DFT results

orthorhombic Sn4SSeTe2 (space group #25); r2SCAN+SOC; cell volume per atom: 30 Å^3/atom